First-principles data

tetragonal-phase Hf0.5Zr0.5O2 with space group P42/nmc, ε_xx = ε_yy = +1% referred to the polar phase's (001) plane, this phase's own lowest-energy orientation, one SQS realization, Hf16Zr16O64 / HSE06 on r2SCAN+rVV10 geometries (remark: not checked against measurements) / E_HOMO − E_HOMO(polar Pca2_1 film), anion-aligned -0.16 eV / CBM position referenced to the CBM of the polar Pca21 film, using anion alignment 0.12 eV
monoclinic (P21/c) ZrO2 with Mg on 3.12% of the cation sites and compensating vacancies on 1.56% of the O sites, clamped to the polar phase's (111) plane at 0% biaxial strain, in its own lowest orientation, one quasi-random Zr31MgO63 cell / HSE06 on r2SCAN+rVV10 geometries (remark: not checked against measurements; the monoclinic phase is strongly distorted) / E_HOMO − E_HOMO(polar Pca2_1 film), anion-aligned -0.18 eV / CBM position referenced to the CBM of the polar Pca21 film, using anion alignment 0.08 eV
Pbcn-phase Hf0.5Zr0.5O2 with Ce substituting 6.25% of the cations, ε_xx = ε_yy = -2% referred to the polar phase's (001) plane, this phase's own lowest-energy orientation, one SQS realization, Hf15Zr15Ce2O64 / HSE06 on r2SCAN+rVV10 geometries (remark: not checked against measurements) / E_HOMO − E_HOMO(polar Pca2_1 film), anion-aligned -0.30 eV / CBM position referenced to the CBM of the polar Pca21 film, using anion alignment -0.23 eV
antipolar orthorhombic (Pbca) HfO2, clamped to the polar phase's (101) plane at -3% biaxial strain, in its own lowest orientation / HSE06 on r2SCAN+rVV10 geometries (remark: not checked against measurements) / E_HOMO − E_HOMO(polar Pca2_1 film), anion-aligned -0.11 eV / CBM position referenced to the CBM of the polar Pca21 film, using anion alignment -0.19 eV
Ti-doped m-ZrO2 (P21/c), 6.25 cat% Ti, ε_xx = ε_yy = -1% referred to the polar phase's (001) plane, this phase's own lowest-energy orientation, one SQS realization, Zr30Ti2O64 / HSE06 on r2SCAN+rVV10 geometries (remark: not checked against measurements) / E_HOMO − E_HOMO(polar Pca2_1 film), anion-aligned -0.10 eV / CBM position referenced to the CBM of the polar Pca21 film, using anion alignment -0.02 eV
HfO2 + 6.25 at.% Ti (cation basis), orthorhombic Pbca, antipolar, ε_xx = ε_yy = 0% referred to the polar phase's (111) plane, this phase's own lowest-energy orientation, one SQS realization, Hf30Ti2O64 / HSE06 on r2SCAN+rVV10 geometries (remark: not checked against measurements) / E_HOMO − E_HOMO(polar Pca2_1 film), anion-aligned -0.11 eV / CBM position referenced to the CBM of the polar Pca21 film, using anion alignment -0.11 eV
Ce-doped polar orthorhombic ZrO2 (Pca2₁) with Ce on 6.25% of cation sites, ε_xx = ε_yy = 0% referred to the polar phase's (111) plane, this phase's own lowest-energy orientation, one SQS realization, Zr30Ce2O64 / HSE06 on r2SCAN+rVV10 geometries (remark: not checked against measurements) / E_HOMO − E_HOMO(polar Pca2_1 film), anion-aligned 0.00 eV / CBM position referenced to the CBM of the polar Pca21 film, using anion alignment 0.00 eV
Sr-doped Pbcn HfO2 (3.12 cat.% Sr) with compensating O vacancies on 1.56% of O sites, ε_xx = ε_yy = -2% referred to the polar phase's (001) plane, this phase's own lowest-energy orientation, one SQS realization, Hf31SrO63 / HSE06 on r2SCAN+rVV10 geometries (remark: not checked against measurements) / E_HOMO − E_HOMO(polar Pca2_1 film), anion-aligned -0.23 eV / CBM position referenced to the CBM of the polar Pca21 film, using anion alignment -0.29 eV